Q: What does r2SCAN+SOC give for electron transport in bismuth scandium oxide (BiScO4) in P2/c?
A: The (PF/τ)_max (300 K, abs(S) ≥ 100 μV/K) is 2.9 ×10¹⁰ W/(m K² s) and the (PF/τ)_max (600 K, abs(S) ≥ 100 μV/K) is 16 ×10¹⁰ W/(m K² s).

Q: What does r2SCAN+SOC give for electron transport in barium hexafluorostannate (BaSnF6) in R-3?
A: The largest ratio of power factor to scattering time at 300 K is 3.3 ×10¹⁰ W/(m K² s), the largest ratio of power factor to scattering time at 600 K is 8.9 ×10¹⁰ W/(m K² s) and the largest ratio of power factor to scattering time at 900 K is 15 ×10¹⁰ W/(m K² s).

Task: estimate the HSE06+SOC result for holes in the valence band of Be2SnSiP4 in I-4.
Answer: largest ratio of power factor to scattering time at 300 K 10 ×10¹⁰ W/(m K² s), largest ratio of power factor to scattering time at 600 K 37 ×10¹⁰ W/(m K² s) and largest ratio of power factor to scattering time at 900 K 73 ×10¹⁰ W/(m K² s)

Task: estimate the HSE06+SOC result for electron transport in SrC2O4·H2O in P-1.
Answer: largest ratio of power factor to scattering time at 300 K 8.1 ×10¹⁰ W/(m K² s), largest ratio of power factor to scattering time at 600 K 10 ×10¹⁰ W/(m K² s) and largest ratio of power factor to scattering time at 900 K 9.1 ×10¹⁰ W/(m K² s)